First-principles data

RbLiCu2Br4 in I222 / MS-PBEl / hole effective mass mh* harmonically averaged over directions: 2.055 m0